DFT results

a-SiO2 with 4.1 surface OH sites per nm², band of the C-C stretch of CH3 bonded to C (mixed with the N-C stretch of CH3 bonded to N; the higher in wavenumber of 2 such; one mode per cell) at the reacting site before the step O-H* + O-Hf(NEtMe)3* → (O)2Hf(NEtMe)2* + HNEtMe (earlier: Hf(NEtMe)4 binds at O-H and loses NEtMe as HNEtMe), 1.5 nm² surface cell by r2SCAN+rVV10 (remark: not checked against measurements; one small patch, and a learned potential made the glass) => per-cell infrared absorption intensity for light polarized normal to the surface 2.7 km/mol
H-terminated Si(110) (apart from the reaction site), band of the bend of SiH bonded to three Si (4 modes per cell) beside the reacting site before the step SiH3CH3(g) → SiH3* + CH3* (at two bonded surface atoms (bare Si and bare Si)), 1.3 nm² surface cell by r2SCAN+rVV10 (remark: not checked against measurements) => per-cell infrared absorption intensity for light polarized normal to the surface 1.9 km/mol
hydroxylated (001) surface of monoclinic HfO2 with 7.6 bridging OH groups per nm², band of the antisymmetric Hf-O stretch of O bonded to three Hf (the 2nd highest in wavenumber of 3 such; one mode per cell) at the reacting site before the step O-H* + (O)2HfCl2* → (O)3HfCl* + HCl (earlier: HfCl4 binds at O-H and loses Cl as HCl, then the grafted group loses Cl as HCl to another O-H; one surface proton had also moved), 1.1 nm² surface cell by DFT-PBEsol (remark: not checked against measurements) => per-cell infrared absorption intensity for light polarized normal to the surface 1.3 km/mol
bare Ru(0001), band of the W-C stretch of C bonded to O and W (mixed with the skeletal bend at C bonded to O and Ru; 2 modes per cell) at the reacting site after the step W(CO)5* → W(CO)4* + CO* (earlier: W(CO)6 dissociates at its bond to CO), 1.0 nm² cell by rev-vdW-DF2 (remark: not checked against measurements; the product may have lower forms) => per-cell infrared absorption intensity for light polarized normal to the surface 6.0 km/mol